Q: What does HSE06 with spin–orbit coupling give for negative charge carriers (e⁻) in tetragonal AlSr2BaO4F [I4/mcm]?
A: The highest power factor over relaxation time (with a coefficient of at least 100 microvolt per K, 300 K) is 10 ×10¹⁰ W/(m K² s).

Task: estimate the HSE06 hybrid DFT result for holes in hexagonal Dy(OH)3 [P63/m].
Answer: highest power factor over relaxation time (300 K) 4.9 ×10¹⁰ W/(m K² s), highest power factor over relaxation time (600 K) 17 ×10¹⁰ W/(m K² s) and highest power factor over relaxation time (900 K) 29 ×10¹⁰ W/(m K² s)

Q: What does r²SCAN with spin–orbit coupling give for negative charge carriers (e⁻) in orthorhombic perovskite yttrium orthoscandate?
A: The highest power factor over relaxation time (300 K) is 21 ×10¹⁰ W/(m K² s), the highest power factor over relaxation time (600 K) is 37 ×10¹⁰ W/(m K² s) and the highest power factor over relaxation time (900 K) is 41 ×10¹⁰ W/(m K² s).

Q: What does HSE06 with spin–orbit coupling give for holes in NaLaMgWO6 [C2/m]?
A: The highest power factor over relaxation time (300 K) is 15 ×10¹⁰ W/(m K² s), the highest power factor over relaxation time (600 K) is 20 ×10¹⁰ W/(m K² s) and the highest power factor over relaxation time (900 K) is 24 ×10¹⁰ W/(m K² s).